orthorhombic CsBr₃ (Pnma) by r²SCAN+rVV10 shifted to the HSE06 gap -> onset of direct absorption at 1 per μm 3.36 eV, calculated onset above band gap 0.09 eV, onset of direct absorption at 10 per μm 3.43 eV, direct absorption at 589 nm 0.00 per μm, efficiency of an ideal solar cell 0.5 μm thick by direct absorption 1.9 %
monoclinic Li₄MnOF₅ (C2/m) by r²SCAN+U shifted to the HSE06 gap -> onset of direct absorption at 1 per μm 4.21 eV, calculated onset above band gap 0.30 eV, onset of direct absorption at 10 per μm 5.63 eV, direct absorption at 589 nm 0.00 per μm, efficiency of an ideal solar cell 0.5 μm thick by direct absorption 0.0 %
rhombohedral CoCr₂GeO₆ (R3) by r²SCAN+U shifted to the HSE06 gap -> onset of direct absorption at 1 per μm 4.02 eV, calculated onset above band gap 0.02 eV, onset of direct absorption at 10 per μm 4.24 eV, direct absorption at 589 nm 0.00 per μm, efficiency of an ideal solar cell 0.5 μm thick by direct absorption 0.0 %
trigonal RbAgCrO₄ (P31c) by r²SCAN shifted to the HSE06 gap -> onset of direct absorption at 1 per μm 3.58 eV, calculated onset above band gap 0.00 eV, onset of direct absorption at 10 per μm 3.58 eV, direct absorption at 589 nm 0.00 per μm, efficiency of an ideal solar cell 0.5 μm thick by direct absorption 1.0 %
YOF (Pnma) by r²SCAN shifted to the HSE06 gap -> onset of direct absorption at 1 per μm 6.97 eV, calculated onset above band gap 0.32 eV, onset of direct absorption at 10 per μm 7.30 eV, direct absorption at 589 nm 0.00 per μm, efficiency of an ideal solar cell 0.5 μm thick by direct absorption 0.0 %
LaHfTa3O11 (C2) by r²SCAN shifted to the HSE06 gap -> onset of direct absorption at 1 per μm 5.23 eV, calculated onset above band gap 0.23 eV, onset of direct absorption at 10 per μm 5.50 eV, direct absorption at 589 nm 0.00 per μm, efficiency of an ideal solar cell 0.5 μm thick by direct absorption 0.0 %
orthorhombic Al₂(B₃O₇)(OH) (Pnma) by r²SCAN shifted to the HSE06 gap -> onset of direct absorption at 1 per μm 7.81 eV, calculated onset above band gap 0.55 eV, onset of direct absorption at 10 per μm 8.84 eV, direct absorption at 589 nm 0.00 per μm, efficiency of an ideal solar cell 0.5 μm thick by direct absorption 0.0 %
(NH4)(N3O4) (P21/c) by r²SCAN+rVV10 shifted to the HSE06 gap -> onset of direct absorption at 1 per μm 4.36 eV, calculated onset above band gap 0.11 eV, onset of direct absorption at 10 per μm 4.43 eV, direct absorption at 589 nm 0.00 per μm, efficiency of an ideal solar cell 0.5 μm thick by direct absorption 0.0 %
C10H10ClNO3 (P21) by r²SCAN+rVV10 shifted to the HSE06 gap -> onset of direct absorption at 1 per μm 4.58 eV, calculated onset above band gap 0.03 eV, onset of direct absorption at 10 per μm 4.77 eV, direct absorption at 589 nm 0.00 per μm, efficiency of an ideal solar cell 0.5 μm thick by direct absorption 0.0 %
monoclinic SnWO₄ (P2₁/c) by r²SCAN shifted to the HSE06 gap -> onset of direct absorption at 1 per μm 3.20 eV, calculated onset above band gap 0.07 eV, onset of direct absorption at 10 per μm 3.47 eV, direct absorption at 589 nm 0.00 per μm, efficiency of an ideal solar cell 0.5 μm thick by direct absorption 2.7 %
orthorhombic SrZnS₂ (Pnma) by r²SCAN shifted to the HSE06 gap -> onset of direct absorption at 1 per μm 3.95 eV, calculated onset above band gap 0.21 eV, onset of direct absorption at 10 per μm 4.39 eV, direct absorption at 589 nm 0.00 per μm, efficiency of an ideal solar cell 0.5 μm thick by direct absorption 0.1 %
trigonal Cm₂O₂S (P3̄m1) by r²SCAN shifted to the HSE06 gap -> onset of direct absorption at 1 per μm 4.02 eV, calculated onset above band gap 0.27 eV, onset of direct absorption at 10 per μm 4.45 eV, direct absorption at 589 nm 0.00 per μm, efficiency of an ideal solar cell 0.5 μm thick by direct absorption 0.0 %
trigonal BaUZrO₆ (P3̄1c) by r²SCAN shifted to the HSE06 gap + spin-orbit coupling -> onset of direct absorption at 1 per μm 3.95 eV, calculated onset above band gap 0.17 eV, onset of direct absorption at 10 per μm 4.83 eV, direct absorption at 589 nm 0.00 per μm, efficiency of an ideal solar cell 0.5 μm thick by direct absorption 0.1 %
orthorhombic AgN₃O₄ (Pbca) by r²SCAN shifted to the HSE06 gap -> onset of direct absorption at 1 per μm 3.56 eV, calculated onset above band gap 0.10 eV, onset of direct absorption at 10 per μm 3.85 eV, direct absorption at 589 nm 0.00 per μm, efficiency of an ideal solar cell 0.5 μm thick by direct absorption 1.0 %
orpiment (As₂S₃) by r²SCAN+rVV10 shifted to the HSE06 gap -> onset of direct absorption at 1 per μm 2.94 eV, calculated onset above band gap 0.22 eV, onset of direct absorption at 10 per μm 3.13 eV, direct absorption at 589 nm 0.00 per μm, efficiency of an ideal solar cell 0.5 μm thick by direct absorption 4.7 %
tetragonal Ba₃GeO₅ (P4/ncc) by r²SCAN shifted to the HSE06 gap -> onset of direct absorption at 1 per μm 5.35 eV, calculated onset above band gap 0.68 eV, onset of direct absorption at 10 per μm 6.35 eV, direct absorption at 589 nm 0.00 per μm, efficiency of an ideal solar cell 0.5 μm thick by direct absorption 0.0 %